Computed values

formula & symmetry & case & method & remark & result \\
\hline
CoAl & Pm$\bar{3}$m & 1/2[1$\bar{1}$1](110) slip, under 3% compressive strain along the plane's normal, counting the work against that constant stress & PBEsol on r2SCAN geometries & not checked against measurements & unstable stacking fault energy (also relaxed sideways) 1541 mJ/m² \\
AlN & P6$_{3}$mc & 1/3[$\bar{1}$2$\bar{1}$0](10$\bar{1}$0) slip, between atomic planes 1.75 Å apart, under 3% compressive strain along the plane's normal, counting the work against that constant stress & LDA on r2SCAN geometries & not checked against measurements & unstable stacking fault energy (relaxed only along the normal) 2808 mJ/m² \\
ZnSe & F-43m & slip by 1/2[1-10] on (111), in the shuffle set, with 10×10²⁰ free holes per cm³ & r2SCAN & not checked against measurements & unstable stacking fault energy (also relaxed sideways) 732 mJ/m²; fraction of the slip at the energy's maximum (also relaxed sideways) 0.5 \\
CoSi$_{2}$ & Fm$\bar{3}$m & 1/2[1$\bar{1}$0](111) slip, between atomic planes 0.77 Å apart, between its closer planes & LDA on r2SCAN geometries & not checked against measurements & unstable stacking fault energy (relaxed only along the normal) 3275 mJ/m² \\
Zr & P6$_{3}$/mmc & 1/3[$\bar{1}$$\bar{1}$23](11$\bar{2}$2) slip & PBEsol on r2SCAN geometries & not checked against measurements & unstable stacking fault energy (relaxed only along the normal) 1020 mJ/m² \\
VSi$_{2}$ & P6$_{2}$22 & glide by [0001] on the (01$\bar{1}$0) slip plane, between atomic planes 0.64 Å apart & PBEsol on r2SCAN geometries & not checked against measurements & unstable stacking fault energy (relaxed only along the normal) 3232 mJ/m² \\
CdTe & F$\bar{4}$3m & 1/6[11$\bar{2}$](111) slip, in the glide set, under 2% tensile biaxial strain in the plane & LDA on r2SCAN geometries & not checked against measurements & unstable stacking fault energy (relaxed only along the normal) 557 mJ/m²; fault energy after the whole slip (relaxed only along the normal) 19.2 mJ/m² \\
ZnS & F-43m & slip by 1/6[11-2] on (111), in the glide set, with 2×10²⁰ free electrons per cm³ & PBEsol on r2SCAN geometries & not checked against measurements & unstable stacking fault energy (relaxed only along the normal) 803 mJ/m²; fault energy after the whole slip (relaxed only along the normal) 14.6 mJ/m² \\
BeO & P63mc & slip by 1/3[-12-10] on (10-10), between atomic planes 0.78 Å apart, between its closer planes & HSE06 on r2SCAN geometries & not checked against measurements & unstable stacking fault energy (relaxed only along the normal) 2913 mJ/m² \\
PtAl$_{2}$ & Fm$\bar{3}$m & glide by [100] on the (001) slip plane, between atomic planes 1.48 Å apart & RPBE on r2SCAN geometries & not checked against measurements & unstable stacking fault energy (relaxed only along the normal) 1128 mJ/m² \\
Pd & Fm$\bar{3}$m & 1/2[1$\bar{1}$0](111) slip & r2SCAN & not checked against measurements & unstable stacking fault energy (relaxed only along the normal) 467 mJ/m²; fraction of the slip at the energy's maximum (relaxed only along the normal) 0.5; greatest restoring stress (relaxed only along the normal) 5.98 GPa \\
Sc & P63/mmc & slip by 1/3[-12-10] on (10-10) & LDA on r2SCAN geometries & not checked against measurements & unstable stacking fault energy (relaxed only along the normal) 226 mJ/m² \\